Simulation summary

r²SCAN with HSE06 band edges gives a H_i center in La2Cu2O2TeS (P4mm) (in the growth that favours it most) a formation energy (EF = Eg/2) of 1.43 eV.